{"compound": "YPtGe(001) surface", "space_group": "Pnma, orthorhombic", "system": "PtGe termination above Y", "method": "r2SCAN", "surface energy [J/m2]": 1.63}
{"compound": "Y3Rh3Ga8", "space_group": "Immm", "system": "(100) surface, ending in Y3Rh3Ga8 over Y3Rh3Ga8", "method": "r2SCAN", "surface energy [J/m2]": 1.45}